Calculated properties

With LDA, we obtain for boron-doped AlN, hexagonal BN-like polymorph with planarity enforced, 4.17% cation-site doping (clamped to the wurtzite phase's (0001) plane at -3% biaxial strain, one quasi-random Al46B2N48 cell) (remark: not checked against measurements) an energy referenced to the wurtzite film of 646.9 meV per formula unit. With LDA, we obtain for boron-doped AlN, hexagonal BN-like polymorph with planarity enforced, 8.33% cation-site doping (clamped to the wurtzite phase's (0001) plane at +1% biaxial strain, one quasi-random Al44B4N48 cell) (remark: not checked against measurements) an energy referenced to the wurtzite film of 324.6 meV per formula unit. With PBEsol, we obtain for boron-doped Al0.75Sc0.25N, hexagonal BN-like polymorph with planarity enforced, 8.33% cation-site doping (clamped to the wurtzite phase's (0001) plane at 0% biaxial strain, one quasi-random Al32Sc12B4N48 cell) (remark: not checked against measurements) an energy referenced to the wurtzite film of 173.5 meV per formula unit. Calculations on scandium-doped GaN, hexagonal BN-like polymorph with planarity enforced, 50% cation-site doping (clamped to the wurtzite phase's (0001) plane at 0% biaxial strain, one quasi-random Ga24Sc24N48 cell) with r2SCAN (remark: not checked against measurements) yield an energy referenced to the wurtzite film of 188.7 meV per formula unit.